r²SCAN-D4/SMD//B3LYP-D4 gives the aqueous reaction H2O + H9N3O2Si3 (SMILES O[Si]1(O)N[SiH2]N[SiH2]N1) → Si(OH)3(NHSiH2NHSiH2NH2) (un-ionized molecules at 1 M in pure water, without explicit solvation) (remark: checked against only a few measurements) a Gibbs free energy change for the reaction at 25 °C of -36.7 kJ mol⁻¹. HSE06 on r²SCAN geometries gives a struck O lattice atom in O<sub>2</sub>Si (low-quartz structure, supercell of 180 atoms at 0 K, struck atom bound to 2 Si and launched with 35.7 eV along [-0.37 -0.63 1 -0.83], 23° from the vector to a bonded atom, Si at forward distance 1.5 Å and lateral offset 0.6 Å, one simulation) (remark: not checked against measurements) a stored energy of the relaxed damage of 5.41 eV.